quaternary Heusler AlCoMnV by DFT-r2SCAN => shear modulus 148 GPa, Young's modulus 366 GPa
BiMg2AlTe2 (space group P3m1) by r2SCAN+rVV10 => shear modulus 16 GPa, Young's modulus 43 GPa